With r2SCAN meta-GGA, we obtain for monoclinic Nb19Ge5(1 0 -3) (P2/m) a surface energy of 2.29 J m-2.
With r2SCAN+rVV10, we obtain for orthorhombic Zr3SeS5(0 1 0) (Pmn21) a surface energy of 0.34 J m-2.
With r2SCAN+rVV10, we obtain for monoclinic Sr3Ag8TiNb3O13(1 3 1) (C2) a surface energy of 1.30 J m-2.
With r2SCAN meta-GGA, we obtain for hexagonal CuAl6Ge2(21-31) (P-62m) a surface energy of 0.71 J m-2.
Calculations on rhombohedral CaAl3(10-14) (R-3m) with r2SCAN meta-GGA yield a surface energy of 0.90 J m-2.
Calculations on the (11-1) surface of Cs4AgCdSnSb (Cm) with r2SCAN+rVV10 (remark: may be polar) yield a surface energy of 0.37 J m-2.
With r2SCAN meta-GGA, we obtain for tetragonal CuB4As3S2(1 0 1) (I-4m2) (remark: may be polar) a surface energy of 1.05 J m-2.
Calculations on monoclinic Cu2Mg2Hg3CdGa2Te10(0 1 0) (C2) with r2SCAN+rVV10 yield a surface energy of 0.32 J m-2.
With r2SCAN meta-GGA, we obtain for the (0001) surface of Zr3Nb2Ge3 (P63/mcm) a surface energy of 1.98 J m-2.
With r2SCAN meta-GGA, we obtain for monoclinic CaPr2YZn2(1 0 -1) (P21/m) a surface energy of 0.90 J m-2.
Calculations on orthorhombic MgMnB24C4(1 0 0) (Imm2) with r2SCAN meta-GGA yield a surface energy of 2.74 J m-2.
With r2SCAN+rVV10, we obtain for the (11-23) surface of CsCu3Se3 (P63/mcm) a surface energy of 0.20 J m-2.
Calculations on the (001) surface of PrHg6 (P4/mmm) with r2SCAN meta-GGA yield a surface energy of 0.46 J m-2.
With r2SCAN meta-GGA, we obtain for cubic ordered ZnSe0.75S0.25(3 3 1) (P-43m) a surface energy of 0.60 J m-2.
Calculations on trigonal Co2Al4O9(01-12) (P-3c1) (non-spin-polarized) with r2SCAN meta-GGA yield a surface energy of 1.89 J m-2.
With r2SCAN meta-GGA, we obtain for FeB-type ZrSi(2 1 0) a surface energy of 1.57 J m-2.
With r2SCAN+rVV10, we obtain for the (10-17) surface of Ba6NiHf5O18 (R-3m) (no spin) a surface energy of 1.40 J m-2.
With r2SCAN+rVV10, we obtain for the (20-1) surface of C12H10 (P21/c) a surface energy of 0.13 J m-2.
Calculations on orthorhombic ordered CdTe0.25Se0.75(1 2 2) (Pmm2) with r2SCAN+rVV10 yield a surface energy of 0.44 J m-2.
Calculations on orthorhombic K3NaMg2Si2O8(1 0 0) (Pca21) with r2SCAN+rVV10 yield a surface energy of 1.03 J m-2.
With r2SCAN+rVV10, we obtain for trigonal AgAlP2S6(0001) (P-31c) a surface energy of 0.14 J m-2.
Calculations on hexagonal LuAlO3(20-21) (P63/mmc) with r2SCAN meta-GGA (remark: may be polar) yield a surface energy of 1.31 J m-2.
With r2SCAN meta-GGA, we obtain for trigonal Ba2Mg4Bi3Sb(11-20) (P3m1) a surface energy of 0.55 J m-2.
Calculations on orthorhombic Sr5As4(1 1 2) (Cmce) with r2SCAN+rVV10 yield a surface energy of 0.83 J m-2.